Computed values

Formula  Case  Functional  Remark  Result
Si-H bond oxidation by aqueous ClO⁻ (SiGe cluster model Si(GeH3)3-H)  with 3 extra water molecules treated explicitly, 1 mol L⁻¹ etchant, oxidation via a multistep mechanism  LC-ωPBE-D3(BJ)/SMD//B3LYP-D4  this method missed its lab check; only the oxidant's O transfer was searched, and its Cl transfer may be much faster  largest free energy barrier at 25 °C measured from the reactants or any preceding minimum 128.1 kJ mol⁻¹; log10 of the Eyring rate constant per bond (s⁻¹) at 25 °C and 1 M etchant -9.6
clean rutile SnO2(110)  F atom (in F5Mo; bonded to Mo, and to Sn of the surface) of reacted MoF6 (split into F5Mo (on O and Sn) and F (on Sn)), θ = 0.78 nm⁻²  r2SCAN on r2SCAN+rVV10 geometries  other products may be lower; less sure, as electrons probably drifted into a level that the hole pulls down  Bader charge on F in the core-hole state, including the charge of the hole -0.01 e; increase in the adsorbate's Bader electron population with the core hole (an overestimate of the charge transfer) 0.24
amorphous In-Ga-Zn oxide (In:Ga:Zn = 10:1:1)  In atom (with a share of the trapped electrons; neighbours O at 2.11, 2.15, 2.15 and 2.17 Å; nearest metal In at 2.99 Å; 1.99 Å from the defect) at an O vacancy holding one H (charge -1; as H on metal; the missing O was bonded to 4 In; nearest metals In at 2.0 Å, In at 2.0 Å, In at 2.5 Å, In at 2.5 Å and Zn at 3.4 Å)  r²SCAN  such values missed their lab check, which had only other elements; a learned potential made the glass; it may ionize in a larger cell; metals trap two of the electrons, and in HSE06 such forms are almost never as stable as charge +1  indium-115 quadrupolar coupling C_Q -179 MHz; electric field gradient asymmetry parameter 0.69
monoclinic O2Zr  As_O, 3-fold Zr-coordinated O site, mean distance 2.09 Å, total magnetic moment 1 μB for q = +2 and 0 μB for q = +1  HISS  it has rearranged away from the named sites; one charge is never the lowest (negative U); the host also self-traps holes; such values missed their lab check  vertical emission energy for radiative hole capture at charge state +1 2.13 eV; vertical photoionization energy for hole emission from charge state +2 4.26 eV